Sn₄PbSeTe₄ (space group #107), (1 1 0) facet, 9.6 Å thick film | r²SCAN | IP: 4.46 eV
β-Sn3N4 (space group P63/m), neutral Sn vacancy, 28-atom cell, N-rich | LAK (remark: doubtful: it includes the strain energy of another functional's geometry) | E_form: 8.94 eV
LuSc2N3 (space group Immm), (010) surface, 6.9 Å film | MACE-MPA-0+D3(BJ) (machine-learned potential) | E_surf: 1.77 J m⁻²
Mo₂WTa₂ (space group #69), (0 1 0) facet, 9.1 Å thick film | PBE | electron work function: 4.86 eV
NiPdGe₂ (space group #31), (1 0 0) facet, 7.0 Å thick film | PBE (remark: doubtful: it includes the strain energy of another functional's geometry) | E_surf: 1.21 J m⁻²
Fe₂BaPAs (space group #107), strontium-for-barium substitution (Sr_Ba), site fraction 1/5 | r²SCAN | unit cell dimension a: 3.845 Å | c-axis lattice parameter: 12.41 Å | ⟨d⟩ from the doped site to its 22 NNs: 3.629 Å | per-atom volume change ΔV/V0: -1.299 %
rock-salt SrO (space group Fm-3m), neutral Sr interstitial, 32-atom cell | rSCAN (remark: doubtful) | M_tot per cell: 0.302 μB | maximum spin magnetic moment on a single atom: 0.017 μB
Hf₄Zr₂C₅N (space group #5) | r²SCAN | theoretical energy band gap: 0.00 eV
hcp Cu, (0001) facet, 10.3 Å thick film | MS2 (remark: doubtful: it includes the strain energy of another functional's geometry) | E_surf: 1.71 J m⁻² [expt.: Cu (Fm-3m): mean surface energy = 1.67 J/m² (solid-vapour, used for boundary data at 1065 C)]
Nb2CO (space group P-6m2), (11-20) surface, 6.0 Å film | LDA | electron work function: 3.87 eV
bcc Fe (space group #229), neutral vacancy (V_Fe), 32 atoms per supercell | r²SCAN | density of electronic states g(E) within roughly 0.4 eV on either side of the Fermi level: 0.729 states/eV per atom | spin polarization ratio near the Fermi energy: -39.36 % | M_tot per cell: 79.39 μB | maximum spin magnetic moment on a single atom: 2.792 μB
ordered Sn₀.₅Si₀.₂₅Ge₀.₂₅O₂ (space group #47) | rigid-ion Morse (force field) | cell volume per atom: 10.4 Å³/atom
LaSi2NbO8 (space group I-4m2), Al substituting for Si (site 2 of 2), 1 in 8 | r²SCAN (remark: doubtful: the cells may be in different spin or electronic states, so their differences needn't come from the stated change) | theoretical max. energy gap near EF: 2.893 eV
Pt₃Pd (space group #221) | LDA | density of electronic states g(E) within roughly 0.2 eV on either side of the Fermi level: 1.897 states/eV per atom
CuCo (space group #187), (11-20) facet, 5.0 Å thick film | MACE-MPA-0 (machine-learned potential) | E_surf: 1.83 J m⁻²
InFe₃C (space group #221), aluminum-for-indium substitution (Al_In), x_Al = 25% | PBEsol | unit cell dimension a: 3.789 Å | ⟨d⟩ from the doped site to its 12 NNs: 2.623 Å | per-atom volume change ΔV/V0: -1.978 %